Calculations on BH2Cl(a) → BHCl(a) + H(a) on the Ru(0001) facet with RPBE//rev-vdW-DF2 yield an energy barrier for the surface reaction from the adsorbed initial state of 0.19 eV and an energy of the activated complex relative to the reactant in the gas phase of -1.59 eV.

With optB88-vdW//rev-vdW-DF2, we obtain for dissociation of adsorbed CH3CH(CH3)NC(CH3)NC(CH2)CH3 into adsorbed CH3C(CH2)NC(CH3)NC(CH3)CH3 and an adsorbed H atom on Ni-terminated δ-Ni2Si(100) (axes b < a < c) (remark: the same calculation in rev-vdW-DF2 missed its lab check) an energy barrier for the surface reaction from the adsorbed initial state of 1.07 eV.

With optB88-vdW//rev-vdW-DF2, we obtain for the reaction SiH3CH3* → CH3* + SiH3* on Si-terminated PtSi(011) (axes b < a < c) (remark: the same calculation in rev-vdW-DF2 missed its lab check) an energy barrier for the surface reaction from the adsorbed initial state of 1.33 eV and an energy of the activated complex relative to the reactant in the gas phase of 0.95 eV.

With RPBE//rev-vdW-DF2, we obtain for the reaction Ir(cod)(Cp)* → Ir(cod)* + (Cp)* on Ir(211) (cod: 1,5-cyclooctadiene) (remark: the path may rise further; only an estimate, as no saddle converged; the top lies below the separated reactants or products) an energy barrier for the surface reaction from the adsorbed initial state of -0.18 eV and an energy of the activated complex relative to the reactant in the gas phase of -0.11 eV.

With optB88-vdW//rev-vdW-DF2, we obtain for H transfer from adsorbed SiHN(C(CH3)(NCH(CH3)2))(CH(CH3)2) to the Ni/Si-terminated NiSi(111) surface (forming SiN(C(CH3)(NCH(CH3)2))(CH(CH3)2)* and H*) (remark: the same calculation in rev-vdW-DF2 missed its lab check; the surface itself rearranges) an energy barrier for the surface reaction from the adsorbed initial state of 0.06 eV.

With RPBE//rev-vdW-DF2, we obtain for CH3CH(CH3)O(a) → CH3C(CH3)O(a) + H(a) on the Rh(111) facet an energy barrier for the surface reaction from the adsorbed initial state of 0.77 eV.

Calculations on the reaction Al(C2H5)2F* → Al(C2H5)F* + C2H5* on Al/Co-terminated CoAl(110) with r²SCAN+rVV10//rev-vdW-DF2 (remark: the same calculation in rev-vdW-DF2 missed its lab check; the slab's lower magnetic state isn't used) yield an energy barrier for the surface reaction from the adsorbed initial state of 0.01 eV and an energy of the activated complex relative to the reactant in the gas phase of -2.09 eV.

Calculations on breakdown of CCC already adsorbed on Si-terminated Mo3Si(110) into C2* and adsorbed C with rev-vdW-DF2 (remark: this method missed its lab check) yield an energy barrier for the surface reaction from the adsorbed initial state of 1.23 eV.

With optB88-vdW//rev-vdW-DF2, we obtain for the reaction Al(CH3)3I* → Al(CH3)2I* + CH3* on Al-terminated Al3Ti(110) (remark: the same calculation in rev-vdW-DF2 missed its lab check; only an estimate, as no saddle converged) an energy barrier for the surface reaction from the adsorbed initial state of 0.36 eV.

Calculations on the reaction NH* → H* + N* on Si-terminated C49-TiSi2(021) (axes a < c < b) with RPBE//rev-vdW-DF2 yield an energy barrier for the surface reaction from the adsorbed initial state of 1.36 eV.

Calculations on the decomposition of adsorbed Ta(NH3)I2 to adsorbed Ta(NH3)I and adsorbed I on the nitrogen-terminated (10-11) face of ε-TaN with rev-vdW-DF2 (remark: this method missed its lab check) yield an energy barrier for the surface reaction from the adsorbed initial state of 0.03 eV.

With RPBE//rev-vdW-DF2, we obtain for the surface reaction SiH2OC(CH3)(CHC(CH3)(O))_ads → acac_ads + SiH2_ads on Mo(321) (acac: acetylacetonate) an energy barrier for the surface reaction from the adsorbed initial state of 0.32 eV.

Calculations on the surface reaction CNH* → CN* + H* on the Si-terminated MnP-type RhSi(011) surface (axes b < a < c) with rev-vdW-DF2 (remark: this method missed its lab check) yield an energy barrier for the surface reaction from the adsorbed initial state of 0.95 eV.

Calculations on CHOH* dissociation to HCO* + H* on the Al3Sc(111) surface exposing both Al and Sc with RPBE//rev-vdW-DF2 yield an energy barrier for the surface reaction from the adsorbed initial state of 0.71 eV.

Calculations on the surface reaction SiF2I2* → SiFI2* + F* on the Si-terminated IrSi(011) surface (axes b < a < c) with optB88-vdW//rev-vdW-DF2 (remark: the same calculation in rev-vdW-DF2 missed its lab check; only an estimate, as no saddle converged) yield an energy barrier for the surface reaction from the adsorbed initial state of 0.46 eV and an energy of the activated complex relative to the reactant in the gas phase of -0.27 eV.

Calculations on the reaction SiH3CH3* → SiH2CH3* + H* on Si-terminated TiSi(210) (axes b < c < a) with r²SCAN+rVV10//rev-vdW-DF2 (remark: the same calculation in rev-vdW-DF2 missed its lab check) yield an energy barrier for the surface reaction from the adsorbed initial state of 0.31 eV and an energy of the activated complex relative to the reactant in the gas phase of -0.92 eV.